Compound, Case, Functional, Remark, Result
a parallel bilayer of HfS2 on GaS in AbbA BcA stacking, "sites lettered from the bottom, anions in capitals, strained to a common lattice", LDA, not checked against measurements, interlayer distance between facing atomic planes 2.909 Å; ΔV (top vacuum − bottom vacuum) -62.0 mV; ω_shear (rigid layers) 17.1 cm-1; rigid-layer compressional mode frequency 33.5 cm-1
"2L BN (parallel, Ab/Bc)", "in-plane lattice strained +4% along both axes, site letters run upward, cations lowercase and anions uppercase", rev-vdW-DF2, not checked against measurements; sensitive to the choice of valence shells, interlayer distance between facing atomic planes 3.284 Å
van der Waals stack of two oppositely oriented HfS2 monolayers in the AbC AcB arrangement, "out-of-plane pressure of 4 GPa, stacking labeled bottom to top, anions in uppercase", optB86b-vdW, not checked against measurements; sensitive to the choice of valence shells, interlayer distance between facing atomic planes 2.669 Å
bilayer of MoSSe (S-Mo-Se from the bottom) in AbA CaC stacking, "stacking sequence read from the bottom up, capital letters denote anions", r2SCAN+rVV10, -, interlayer distance between facing atomic planes 3.203 Å; ω_shear (rigid layers) 17.3 cm-1; rigid-layer compressional mode frequency 31.7 cm-1
"2 QL α-In2Se3 film (AbBcA BaCcB from bottom to top, four-coordinate sides on the outside)", "in-plane lattice strained +2% along both axes, site letters run upward, cations lowercase and anions uppercase", r2SCAN+rVV10, not checked against measurements, interlayer distance between facing atomic planes 3.018 Å; ΔV (top vacuum − bottom vacuum) 17.2 mV; ω_shear (rigid layers) 13.1 cm-1; rigid-layer compressional mode frequency 21.7 cm-1; V_top − V_bottom (mean electrostatic potential at each layer's atoms) 17.0 mV; areal density of electrons transferred from the bottom to the top layer -0.80 ×10¹² cm⁻²
antiparallel SnS2/H-MoTe2 heterobilayer with AbA BaC stacking (SnS2 on top), "stacking listed bottom to top, anions in uppercase, layers strained to a common in-plane lattice constant", rev-vdW-DF2, "not checked against measurements; rough, as the gap is nearly or fully closed; sensitive to the choice of valence shells", interlayer distance between facing atomic planes 3.122 Å
a bilayer of H-MoSTe (Te-Mo-S from the bottom) on WSe2 in AbA BcB stacking, "sites lettered from the bottom, anions in capitals, strained to a common lattice", rev-vdW-DF2, not checked against measurements; sensitive to the choice of valence shells, interlayer distance between facing atomic planes 3.411 Å
a bilayer of α-In2Se3-type Ga2Se3 (fourfold side up) on α-In2Se3-type Ga2Se3 (fourfold side down) in AbBcA BcAaB stacking, "sites lettered from the bottom, anions in capitals", rev-vdW-DF2, not checked against measurements; sensitive to the choice of valence shells, interlayer distance between facing atomic planes 3.027 Å
van der Waals stack of two oppositely oriented PtSe2 monolayers in the AbC AcB arrangement, "out-of-plane pressure of 8 GPa, stacking labeled bottom to top, anions in uppercase", LDA, not checked against measurements, interlayer distance between facing atomic planes 2.243 Å; ΔV (top vacuum − bottom vacuum) 152.4 mV; ω_shear (rigid layers) 32.4 cm-1; rigid-layer compressional mode frequency 60.3 cm-1; V_top − V_bottom (mean electrostatic potential at each layer's atoms) 136.4 mV
bilayer of WSSe (S-W-Se from the bottom) in AbA BaB stacking, "stacking sequence read from the bottom up, capital letters denote anions", LDA, not checked against measurements, interlayer distance between facing atomic planes 3.004 Å; ΔV (top vacuum − bottom vacuum) 1301.4 mV; ω_shear (rigid layers) 18.7 cm-1; rigid-layer compressional mode frequency 29.6 cm-1
parallel-stacked bilayer MoS2 in AbA BcB registry, "in-plane lattice strained +4% along both axes, site letters run upward, cations lowercase and anions uppercase", r2SCAN+rVV10, not checked against measurements, interlayer distance between facing atomic planes 3.047 Å; ΔV (top vacuum − bottom vacuum) -66.1 mV; ω_shear (rigid layers) 22.1 cm-1; rigid-layer compressional mode frequency 37.0 cm-1; splitting between the two highest valence bands at K 70 meV; V_top − V_bottom (mean electrostatic potential at each layer's atoms) -65.3 mV
a bilayer of MoSSe (Se-Mo-S from the bottom) on WSe2 in AbA BaB stacking, "sites lettered from the bottom, anions in capitals, strained to a common lattice", rev-vdW-DF2, not checked against measurements; sensitive to the choice of valence shells, interlayer distance between facing atomic planes 3.181 Å
parallel-stacked bilayer WS2 in AbA BcB registry, "out-of-plane pressure of 1 GPa, stacking labeled bottom to top, anions in uppercase", LDA, not checked against measurements, interlayer distance between facing atomic planes 2.829 Å; ΔV (top vacuum − bottom vacuum) -98.1 mV; ω_shear (rigid layers) 22.9 cm-1; rigid-layer compressional mode frequency 35.6 cm-1; splitting between the two highest valence bands at K 114 meV; V_top − V_bottom (mean electrostatic potential at each layer's atoms) -96.1 mV
bilayer of H-WSTe (S-W-Te from the bottom) on WSe2 in AbA BcB stacking, "stacking listed bottom to top, anions in uppercase, layers strained to a common in-plane lattice constant", r2SCAN+rVV10, not checked against measurements, interlayer distance between facing atomic planes 3.130 Å; ΔV (top vacuum − bottom vacuum) 1341.9 mV; ω_shear (rigid layers) 15.2 cm-1; rigid-layer compressional mode frequency 25.5 cm-1; areal density of electrons transferred from the bottom to the top layer 4.26 ×10¹² cm⁻²
AbA BcB stacking state of parallel-aligned bilayer H-MoTe2, "in-plane lattice strained +1% along both axes, site letters run upward, cations lowercase and anions uppercase", rev-vdW-DF2, not checked against measurements; sensitive to the choice of valence shells, interlayer distance between facing atomic planes 3.411 Å
van der Waals stack of two oppositely oriented ZrSe2 monolayers in the AbC AcB arrangement, "in-plane lattice strained -2% along both axes, site letters run upward, cations lowercase and anions uppercase", optB86b-vdW, "not checked against measurements; rough, as the gap is nearly or fully closed; sensitive to the choice of valence shells", interlayer distance between facing atomic planes 3.070 Å
a parallel bilayer of GaSe-type AlTe on InSe in AbbA BccB stacking, "sites lettered from the bottom, anions in capitals, strained to a common lattice", rev-vdW-DF2, not checked against measurements; sensitive to the choice of valence shells, interlayer distance between facing atomic planes 3.230 Å
parallel-aligned InSe homobilayer with AbbA-BccB stacking order, "out-of-plane pressure of 8 GPa, stacking labeled bottom to top, anions in uppercase", optB86b-vdW, not checked against measurements; sensitive to the choice of valence shells, interlayer distance between facing atomic planes 2.352 Å
parallel-aligned GaS homobilayer with AbbA-BccB stacking order, "stacking sequence read from the bottom up, capital letters denote anions", rev-vdW-DF2, not checked against measurements; sensitive to the choice of valence shells, interlayer distance between facing atomic planes 3.120 Å
antiparallel bilayer of H-WTe2 on H-MoTe2 in AbA BaB stacking, "stacking listed bottom to top, anions in uppercase, layers strained to a common in-plane lattice constant", r2SCAN+rVV10, not checked against measurements, interlayer distance between facing atomic planes 3.533 Å; ΔV (top vacuum − bottom vacuum) 36.6 mV; ω_shear (rigid layers) 15.6 cm-1; rigid-layer compressional mode frequency 23.6 cm-1; areal density of electrons transferred from the bottom to the top layer -1.04 ×10¹² cm⁻²
a parallel bilayer of MoSe2 in AbA BcB stacking, "at -1% biaxial strain, sites lettered from the bottom, anions in capitals", rev-vdW-DF2, not checked against measurements; sensitive to the choice of valence shells, interlayer distance between facing atomic planes 3.175 Å
H-type WSe2/MoSe2 heterobilayer with AbA/BaB stacking (bottom/top), "stacking listed bottom to top, anions in uppercase, layers strained to a common in-plane lattice constant", rev-vdW-DF2, not checked against measurements; sensitive to the choice of valence shells, interlayer distance between facing atomic planes 3.170 Å
an antiparallel bilayer of SnS2 on GaSe in AbbA BaC stacking, "sites lettered from the bottom, anions in capitals, strained to a common lattice", LDA, not checked against measurements, interlayer distance between facing atomic planes 2.958 Å; ΔV (top vacuum − bottom vacuum) -138.9 mV; ω_shear (rigid layers) 17.5 cm-1; rigid-layer compressional mode frequency 31.2 cm-1
van der Waals stack of two oppositely oriented HfSe2 monolayers in the AbC AcB arrangement, "in-plane lattice strained -4% along both axes, site letters run upward, cations lowercase and anions uppercase", r2SCAN+rVV10, not checked against measurements, interlayer distance between facing atomic planes 3.186 Å; ΔV (top vacuum − bottom vacuum) 82.4 mV; ω_shear (rigid layers) 11.6 cm-1; rigid-layer compressional mode frequency 26.9 cm-1; V_top − V_bottom (mean electrostatic potential at each layer's atoms) 70.8 mV; areal density of electrons transferred from the bottom to the top layer -1.98 ×10¹² cm⁻²